{"compound": "RhAl", "space_group": "#221", "system": "Ni_Rh at the (110) APB, with a shift of 1/2[1-11], after sliding sideways from the ideal structure", "method": "PBEsol on r²SCAN geometries", "remark": "not checked against measurements", "segregation energy at the site closest to the fault plane (negative = bound) [eV]": -0.429}
{"compound": "a-SiO2 slab with 4.1 surface OH per nm²", "system": "reaction [C5H13O2Si]* + Mo(cht)(CO)3 → [C5H13O2Si]Mo(cht)(CO)2* + CO (Mo(cht)(CO)3 = tricarbonyl(cycloheptatriene)molybdenum) at a full inhibitor layer of trimethoxy(propyl)silane (bound by Si(nPr)(OMe)3 + H* → SiC5H13O2* + CH4O; 2.8 per nm²), 1.45 nm² cell", "method": "HSE06-D3(BJ)//r²SCAN+rVV10", "remark": "not checked against measurements; one patch of a glass that a learned potential made; the slab has a lower form", "reaction energy from the separated reactants to the adsorbed products [eV]": 1.16, "reaction energy from the separated reactants to the separated products [eV]": 1.29}
{"compound": "bare TiN(100)", "system": "C atom (bonded to 2 H, C and Si) of intact adsorbed Si(nPr)Cl3, coverage 0.86 per nm²", "method": "r²SCAN+rVV10", "remark": "at best metastable, as a reacted form is lower; a bond of the surface opens", "d_C-H [Å]": 1.09, "C–C bond length [Å]": 1.53, "d_C-Si [Å]": 1.89, "height above the topmost non-hydrogen atom of the adsorbate-free surface [Å]": 3.6}
{"compound": "GaAs", "system": "C replacing Ga (CGa), neutral, 1 unpaired electron, 1e20 defects/cm³", "method": "HSE06 (partly with r²SCAN force constants) + T-matrix and Boltzmann transport", "remark": "the same calculation in r2SCAN missed its lab check; leaves out scattering by the defect's spin or reorientation; the change in the bonds probably reaches beyond the atoms calculated; from a small supercell, whose images affect the defect strongly", "mean inverse phonon lifetime at 0.5 THz from defect-induced force-constant changes alone [ns⁻¹]": 0.041, "mean inverse phonon lifetime at 1 THz from defect-induced force-constant changes alone [ns⁻¹]": 0.81, "mean inverse phonon lifetime at 1.5 THz from defect-induced force-constant changes alone [ns⁻¹]": 6.6, "mean inverse phonon lifetime at 2 THz from defect-induced force-constant changes alone [ns⁻¹]": 30, "mean inverse phonon lifetime at 3 THz from defect-induced force-constant changes alone [ns⁻¹]": 40, "mean inverse phonon lifetime at 4 THz from defect-induced force-constant changes alone [ns⁻¹]": 19}
{"compound": "fcc Ir(111) dosed at random with Cl to 3.9 atoms/nm² and then annealed", "system": "mean of 2 samples, 102 Å² surface cell", "method": "r²SCAN + Boltzmann transport", "remark": "this method missed its lab check", "drift-momentum loss fraction 1 − p on electron scattering (specular = 0)": 0.889, "resistivity increase due to surface scattering times film thickness, per surface, for thick films [μΩ cm nm]": 5.21}
{"compound": "gas-phase reaction InMe2(NHiPr) → InMe2(NH2) + propene", "method": "transition-state theory on CCSD(T)//PBE0-D3(BJ)", "remark": "not checked against measurements", "log10[k∞(200 °C)/s⁻¹]": -16.8, "log10[k∞(300 °C)/s⁻¹]": -11.5, "log10[k∞(400 °C)/s⁻¹]": -7.8}
{"compound": "PdSi", "space_group": "Pnma", "system": "Pd on Si's site paired with one Si vacancy", "method": "GGA-PBEsol", "remark": "the same calculation in r2SCAN missed its lab check on diffusion in compounds", "activation energy for migration along [010] [eV]": 0.66, "b-axis diffusion activation energy, E_f + Em, stoichiometric crystal at 300 °C [eV]": 3.40, "migration barrier along the b axis relative to the lowest metastable state on the path [eV]": 0.43}
{"compound": "3C-SiC", "space_group": "#216", "system": "Mo replacing Si (MoSi), in its lowest form at each charge", "method": "r²SCAN", "remark": "not checked against measurements", "donor level (0/+) above Ev [eV]": 0.92, "pressure coefficient of ε(+1/0) − EV [meV/GPa]": 9, "pressure dependence of the (+1/0) level depth below EC, d(EC − ET)/dP [meV/GPa]": -12}
{"compound": "gaseous Ti(NCO)(OMe)3⁻", "system": "doublet, anion of: (isocyanato)trimethoxotitanium", "method": "ωB97X-D3(BJ)", "Ti partial atomic charge (Hirshfeld) [e]": 0.53, "Hirshfeld charge on the isocyanato ligand [e]": -0.52, "lowest charge on any coordinated methoxy group from Hirshfeld population analysis [e]": -0.36, "highest sum of Hirshfeld atomic charges within one methoxide ligand [e]": -0.32, "Hirshfeld spin population on the Ti atom": 0.88, "Hirshfeld spin population on the isocyanato ligand": 0.05}
{"compound": "amorphous phase of In-Ga-Zn-O with 3:1:1 cation stoichiometry", "system": "Zn atom (bonded to 4 O; 3.30 Å from the defect) at an O vacancy (charge +2; the missing O was bonded to 2 In, 1 Ga and 1 Zn; nearest metals Zn at 2.1 Å, In at 2.4 Å, Ga at 2.5 Å, In at 2.7 Å and Zn at 3.3 Å)", "method": "LAK on r²SCAN geometries", "remark": "such values missed their lab check; a learned potential made the glass; includes a lasting rearrangement of the glass", "C_Q(⁶⁷Zn) [MHz]": 20.1}
{"compound": "Rh", "space_group": "Fm-3m", "system": "Zn on Rh's site", "method": "LAK + defect scattering theory", "dρ_0/dc (c → 0) [μΩ cm per at.%]": 3.03}
{"compound": "molecular O2 trapped interstitially in an amorphous In/Ga/Zn oxide, In:Ga:Zn = 4:1:1", "method": "HSE06 (relaxed in HSE06)", "remark": "a learned potential made the glass; not checked against measurements, and a related check on crystals missed", "site-to-site standard deviation of the 0/-2 thermodynamic transition level (sites beside voids) [eV]": 0.19, "site-to-site standard deviation of the 0/-1 thermodynamic transition level (sites beside voids) [eV]": 0.19, "site-to-site standard deviation of the -1/-2 thermodynamic transition level (sites beside voids) [eV]": 0.33}
{"compound": "a-InGaZnO4", "system": "O atom (bonded to 1 Ga and 2 Zn; 2.11 Å from the defect) at interstitial H (charge +1; as a hydroxyl; nearest metals Zn at 2.5 Å, Zn at 2.5 Å, In at 2.6 Å, Zn at 2.7 Å and Ga at 3.1 Å)", "method": "r²SCAN", "remark": "such values missed their lab check; a learned potential made the glass; includes a lasting rearrangement of the glass; the sign means little, as η is near 1", "NQCC C_Q for ¹⁷O [MHz]": -3.47, "electric field gradient asymmetry parameter": 0.91}
{"compound": "monoclinic HfO2(-111) hydroxylated to 2.3 bridged and 2.3 terminal OH groups/nm²", "system": "C atom (bonded to 3 H and C; one of 2 alike) of intact adsorbed tricarbonyl(2,3-dimethylbutadiene)ruthenium, coverage 0.76 per nm²", "method": "r²SCAN ΔSCF on r²SCAN+rVV10 geometries", "remark": "not checked against measurements", "core-level C 1s binding-energy shift (relative to C bonded to 3 H and C in gaseous Ru(dmbd)(CO)3) [eV]": -0.63, "initial-state part of the C 1s shift (relative to C bonded to 3 H and C in gaseous Ru(dmbd)(CO)3) [eV]": 0.35, "final-state (screening) part of the C 1s shift (relative to C bonded to 3 H and C in gaseous Ru(dmbd)(CO)3) [eV]": -0.98}
{"compound": "Cu(110) slab with a single F-for-Cu substitution at 1.2 Å depth", "system": "F relaxes off the site", "method": "BEEF-vdW on rescaled rev-vdW-DF2 geometries", "remark": "the same calculation in rev-vdW-DF2 missed its lab check on pure metals", "substitutional formation energy E_f (μ_F from gaseous HF minus 1/2 H2, μ_Cu from bulk solid Cu) [eV]": 0.21, "E_segr from a like site at 3.7 Å depth to this site (negative if exothermic) [eV]": -1.49}
{"compound": "ZnO", "system": "H replacing O (HO), charge +1", "method": "HSE06 (partly with r²SCAN force constants) + T-matrix", "remark": "not checked against measurements; the defect's scattering is probably a little low; a weak resonance can come from the cell's size; rough, as an atom is too loosely held to be harmonic", "resonance frequency for phonon scattering [THz]": 1.1}
{"compound": "Si", "system": "defect pair of substitutional Au and substitutional B (AuSi–BSi), charge 0, spin 1, about C1 symmetry, nucleus: Si with 4 Si at 2.35 to 2.39 Å, 3.6 Å from the atom with the most spin, mean of 2 alike", "method": "HSE", "remark": "the ground state is unsure; the isotropic part lacks core polarization", "Si-29 contact hyperfine constant [MHz]": -21.0, "anisotropic ²⁹Si hyperfine constant b (A∥ = a + 2b) [MHz]": -3.38}
{"compound": "reaction Mo(N(CH3)2)N* → MoN* + N(CH3)2* on Mo/N-terminated β-Mo2N(001)", "method": "RPBE//rev-vdW-DF2", "remark": "this method puts whole depositions too far uphill", "reaction energy relative to isolated adsorbed species, without coadsorbate interactions [eV]": 0.95}
{"compound": "hydroxylated α-Al2O3(0001) slab bearing 15.3 bridging OH per square nanometer of surface", "system": "band of the Hf-Cl stretch of Cl bonded to Hf (one mode per cell) at the reacting site after the step O-H* + O-HfCl3* → (O)2HfCl2* + HCl (earlier: HfCl4 binds at O-H and loses Cl as HCl), 1.4 nm² cell", "method": "rev-vdW-DF2", "remark": "the product may have lower forms", "⟨d⟩ of the stretching bonds [Å]": 2.415}
{"compound": "amorphous phase of In-Ga-Zn-O with 1:3:2 cation stoichiometry", "system": "O atom (bonded to 1 Ga and 3 Zn; 2.94 Å from the defect) at interstitial H (charge -1; as H on metal; nearest metals Zn at 1.7 Å, Zn at 1.7 Å, Zn at 2.4 Å, Zn at 3.1 Å and In at 3.1 Å)", "method": "LAK on r²SCAN geometries", "remark": "such values missed their lab check; a learned potential made the glass; usually not the lowest form at this charge; the sign means little, as η is near 1", "NQCC C_Q for ¹⁷O [MHz]": -3.43}
{"compound": "diamond (C)", "system": "defect pair of substitutional Al and H in an interstitial position (Al_C–H_i), in its lowest form at each charge", "method": "HSE", "remark": "the pair may not be bound", "double acceptor level (2−/−) above Ev [eV]": 4.94, "pressure coefficient of ε(-1/-2) − EV [meV/GPa]": 4, "pressure dependence of the (-1/-2) level depth below EC, d(EC − ET)/dP [meV/GPa]": 1}
{"compound": "beta-Si3N4", "system": "P replacing N (PN), on the N site with 3 Si neighbours at a mean 1.74 Å, net spin 1 μB at charge +1 and 0 μB at charge 0, in a metastable form at charge +1", "method": "HISS", "remark": "one charge is never the lowest (negative U); one vibration describes it poorly; from an extrapolated curve; such barriers missed their lab check, and real ones can be far lower", "ΔEb for hole capture, q = 0 (classical, from potential energy curves along the configuration coordinate) [eV]": 0.01}
{"compound": "single In interstitial in borosilicate glass containing four B per 15 Si atoms", "system": "charge 0, mean over cells' lowest sites", "method": "r²SCAN", "remark": "this method missed its lab check; the glass is a bond-switching model", "NN distance around In [Å]": 2.75}
{"compound": "reaction Ni(dmap)* + H* → Ni* + Hdmap* on Ni/Si-terminated NiSi(111)", "system": "Hdmap: 1-dimethylamino-2-propanol, dmap: 1-dimethylamino-2-propoxide", "method": "optB88-vdW//rev-vdW-DF2", "remark": "this method puts whole depositions too far uphill", "reaction energy relative to isolated adsorbed species, without coadsorbate interactions [eV]": 1.81}
{"compound": "clean W(110) surface", "system": "reaction ZrCp(NMe2)3 → C11H22N3Zr* + H* (by C-H scission; ZrCp(NMe2)3 = (cyclopentadienyl)tris(dimethylamido)zirconium), 1.13 nm² cell", "method": "r²SCAN+rVV10", "remark": "crowded by its periodic images", "dTS(C–H) of the bond cleaved in the reaction [Å]": 1.46, "lower bound on the imaginary frequency of the transition state [1/cm]": 1120, "zero-point correction to the activation energy measured from the separated reactants [eV]": -0.10}
{"compound": "baddeleyite-type TiO2 with 2 Hf for Ti in 8 formula units", "system": "one quasi-random cell, stress-free, space group P1", "method": "r²SCAN+rVV10", "remark": "not checked against measurements; the baddeleyite-type cell's phonons weren't tested", "mean distance between titanium and its coordinating neighbours [Å]": 2.002, "effective co-ordination number of titanium": 6.4, "mean distance between hafnium and its coordinating neighbours [Å]": 2.092, "effective co-ordination number of hafnium": 6.8}
{"compound": "fcc-Rh(111)/CsCl-structured IrAl(110) heterointerface", "system": "listed from the bottom up, matched at 10:5 surface cells, strained by up to 2.7%, close-packed rows parallel", "method": "r²SCAN + Landauer transport", "remark": "this method missed its lab check on sharp joins of pure metals; an idealized interface; it has moments that may be an artifact", "specific resistance [fΩ m²]": 4.70, "R̄ (incident from bottom Rh) [%]": 93.1, "R̄ for electrons incident from the upper IrAl [%]": 51.1, "areal Landauer conductance [×10¹⁵ S/m²]": 0.1534}
{"compound": "amorphous In-Ga oxide (In:Ga = 1:2)", "system": "In atom (bonded to 5 O at 2.06 to 2.23 Å), defect-free, quenched sample 1", "method": "LAK on r²SCAN geometries", "remark": "such values missed their lab check, which had only other elements; a learned potential made the glass", "¹¹⁵In nuclear quadrupole coupling constant (C_Q) [MHz]": 263}
{"compound": "a-TiO2 slab with 4.1 surface OH per nm²", "system": "TiCl4 adsorbed on a full inhibitor layer of acetic acid (bound by AcOH + OH* → C2H3O2* + H2O; 4.1 per nm²), less one molecule per cell,, 1.46 nm² cell", "method": "optB88-vdW//r²SCAN+rVV10", "remark": "not checked against measurements; one patch of a glass that a learned potential made", "energy of molecular adsorption, with negative values meaning bound [eV]": -0.83}
{"compound": "gas-phase ion-pair formation e⁻ + SnCl2(NEt2) → SnCl2⁻ + NEt2⁺ (rearranged) + e⁻", "method": "PBE0-D3(BJ)//ωB97X-D3(BJ)", "remark": "not checked against measurements", "thermochemical threshold at 0 K [eV]": 4.62}
{"compound": "gas-phase reaction SbMe2(NEt2) → SbMe2 + NEt2", "method": "PBE0-D3(BJ)", "Sb-L bond length in the reactant (L = leaving ligand, bound through N) [Å]": 2.028, "total Mayer-Wiberg bond order to the leaving ligand": 0.86, "relaxed force constant of the bond that breaks [N/m]": 244, "sum of Bader atomic charges over the leaving ligand in the reactant [e]": -0.54, "vertical bond dissociation energy, electronic energy only [kJ/mol]": 232}
{"compound": "Mo(110) surface with a 1/2 ML (2×1) oxygen overlayer in threefold sites", "system": "surface Mo atom (bonded to O and 10 Mo, and to Cl of the adsorbate; 1.1 Å below the adsorbate-free surface's top heavy atom; one of 4 alike) beside reacted MoOCl4 (split into Cl3MoO (on Mo and O) and Cl (on Mo)), coverage 0.89 per nm²", "method": "r²SCAN on r²SCAN+rVV10 geometries", "remark": "other products may be lower", "Bader effective charge of molybdenum in the ground state [e]": 0.44, "Bader charge on core-ionised Mo, counting the hole's positive charge [e]": 0.01, "range (max − min) of Mo 3d5/2 shifts over like atoms in the initial-state approximation [eV]": 0.13}